When a tungsten–selenium divacancy (V_W–V_Se) in 2H-Se₂W (No. 194) is calculated with DFT (r2SCAN) (remark: v_Se–v_W(-3) may not be converged; the host may rearrange around v_Se–v_W(-2)), the transition level ε(3-/2-) measured from the VBM is 1.22 eV.
We ran PBE0 on the carbon-arsenic pair (C_O–As_Si) in alpha-quartz O₂Si (No. 154) (remark: As_Si–C_O(-3) has rearranged away from the named sites; the host may rearrange around As_Si–C_O(-3); As_Si–C_O(-3) may not be converged; As_Si–C_O can rearrange into a lower defect) and found that its transition level ε(3-/-) measured from the VBM is 7.35 eV.
We ran hybrid DFT (HSE06) on the vacancy-fluorine pair (V_Be–F_O) in wurtzite BeO (No. 186) and found that its transition level ε(3-/-) measured from the VBM is 9.12 eV and its transition level ε(3-/-) measured down from the CBM is 0.45 eV.
When a selenium monovacancy (V_Se) in S₂SeZn₃ (No. 9) is calculated with hybrid DFT (HSE06) (remark: further charges may be stable), the transition level ε(0/2+) measured from the VBM is 1.60 eV, the transition level ε(0/2+) measured down from the CBM is 1.38 eV, the transition level ε(2-/0) measured from the VBM is 2.67 eV and the transition level ε(2-/0) measured down from the CBM is 0.31 eV.
We ran hybrid DFT (HSE06) on the zirconium-magnesium pair (Zr_Al–Mg_Al) in wurtzite AlN (No. 186) and found that its transition level ε(0/+) measured from the VBM is 0.23 eV, its transition level ε(0/+) measured down from the CBM is 5.37 eV, its transition level ε(-/0) measured from the VBM is 5.06 eV and its transition level ε(-/0) measured down from the CBM is 0.54 eV.
We ran hybrid DFT (HSE06) on P on Si's site next to interstitial H in beta-Si3N4 (P63/m) and found that its transition level ε(0/2+) measured from the VBM is 2.30 eV, its transition level ε(0/2+) measured down from the CBM is 3.48 eV, its transition level ε(2-/0) measured from the VBM is 4.32 eV and its transition level ε(2-/0) measured down from the CBM is 1.46 eV.
We ran DD-RSH-CAM on As on Si's site in MgSi2B12 (Pnma) (site 4c at 0.42 0.25 0.1) and found that its transition level ε(0/+) measured from the VBM is 2.65 eV and its transition level ε(0/+) measured down from the CBM is 0.09 eV.
We ran DD-RSH-CAM on indium-site lithium (Li_In) in GaInO₄Zn (No. 160) and found that its transition level ε(+/2+) measured from the VBM is 1.64 eV, its transition level ε(+/2+) measured down from the CBM is 2.83 eV, its transition level ε(2-/-) measured from the VBM is 2.57 eV and its transition level ε(2-/-) measured down from the CBM is 1.90 eV.
We ran DD-RSH-CAM on a sulfur monovacancy (V_S) in Hg₂S₃Zn (No. 36) (on the 8b lattice site at 0.16, 0.18, 0.39) and found that its transition level ε(0/2+) measured from the VBM is 1.13 eV and its transition level ε(0/2+) measured down from the CBM is 0.46 eV.
When an oxygen monovacancy (V_O) in Ba₂O₃Sr (No. 71) (4j site at (0.5, 0, 0.15)) is calculated with DD-RSH-CAM (remark: further charges may be stable), the transition level ε(+/2+) measured from the VBM is 2.96 eV and the transition level ε(+/2+) measured down from the CBM is 1.93 eV.
We ran hybrid DFT (HSE06) on an arsenic-on-fluorine antisite defect (As_F) in AsFSrZn (No. 129) and found that its transition level ε(+/2+) measured from the VBM is 0.55 eV, its transition level ε(+/2+) measured down from the CBM is 0.95 eV, its transition level ε(0/+) measured from the VBM is 0.59 eV, its transition level ε(0/+) measured down from the CBM is 0.91 eV, its transition level ε(-/0) measured from the VBM is 1.47 eV and its transition level ε(-/0) measured down from the CBM is 0.03 eV.
When interstitial H in Ca(N3)2 (Fddd) is calculated with hybrid DFT (HSE06), the transition level ε(0/+) measured from the VBM is 2.19 eV, the transition level ε(0/+) measured down from the CBM is 2.58 eV, the transition level ε(-/0) measured from the VBM is 3.33 eV and the transition level ε(-/0) measured down from the CBM is 1.44 eV.
When the hydrogen-niobium pair (Hᵢ–Nb_Zr) in m-O₂Zr is calculated with hybrid DFT (HSE06), the transition level ε(+/2+) measured from the VBM is 3.59 eV, the transition level ε(+/2+) measured down from the CBM is 1.61 eV, the transition level ε(0/+) measured from the VBM is 3.63 eV, the transition level ε(0/+) measured down from the CBM is 1.58 eV, the transition level ε(-/0) measured from the VBM is 4.20 eV and the transition level ε(-/0) measured down from the CBM is 1.01 eV.
We ran r²SCAN with HSE06 band edges on S on Al's site in Al2CS (I-42d) and found that its transition level ε(2+/3+) measured from the VBM is 0.03 eV, its transition level ε(2+/3+) measured down from the CBM is 2.50 eV, its transition level ε(+/2+) measured from the VBM is 0.39 eV, its transition level ε(+/2+) measured down from the CBM is 2.14 eV, its transition level ε(0/+) measured from the VBM is 1.14 eV and its transition level ε(0/+) measured down from the CBM is 1.39 eV.
We ran DD-RSH-CAM on S vacancy in In2S3 (I41/amd) (site 16h at 0 0.01 0.75) (remark: further charges may be stable) and found that its transition level ε(0/2+) measured from the VBM is 1.82 eV and its transition level ε(0/2+) measured down from the CBM is 0.43 eV.
We ran hybrid DFT (HSE06) on chromium-site phosphorus (P_Cr) in scheelite-type CrO₄Sr (remark: further charges may be stable) and found that its transition level ε(-/0) measured from the VBM is 1.36 eV and its transition level ε(-/0) measured down from the CBM is 2.49 eV.